Simulation summary

When the band of the Si-O stretch of O bonded to Al and Si (mixed with the Al-O stretch of O bonded to Al and Si; one mode per cell) at the reacting site before the step Al-O-H* + Hf(NMe2)4 → Al-O-Hf(NMe2)3* + HNMe2 (earlier: AlMe3 monomer binds at O-H and loses Me as CH4, then H2O replaces the grafted group's Me with OH, releasing CH4 (twice)) on OH-terminated α-cristobalite SiO2(101) with 4.9 single Si-OH groups per nm² (computational cell 1.6 nm² in area) is calculated with r2SCAN+rVV10 (remark: not checked against measurements), the IR band intensity per simulation cell (electric field along the surface normal) is 58 km/mol.